Calculated properties

According to r²SCAN+rVV10, Pb3 Se3 Sn1 Te1 (R3m, no. 160) (ε_biax = -3% in the (0001) plane) has a strain energy per atom of 12.61 meV per atom and a mean in-plane stress σ_∥ (positive = tensile) of -2.156 GPa.

At the r2SCAN level, Cs2GaScO4 (P2/m) shows a conduction-band effective mass of 0.45 mₑ.

According to HSE12, Al1 Pd2 Y1 (P6₃/mmc, no. 194) (under 12 GPa) (remark: without LO-TO splitting) has a highest optical phonon frequency at Γ of 326 cm^-1.

According to WC, BaCaLi2P2 (P-3m1) has a conduction-band effective mass of 0.46 mₑ.